First-principles data

With vdW-DF-C09, we obtain for Cs1 Li2 Rb3 Sb2 (Pm) (remark: doubtful: it includes the strain energy of another functional's geometry) a mixing enthalpy with respect to Cmcm Cs2LiSb and Cmcm Rb2LiSb of 2.804 meV per atom.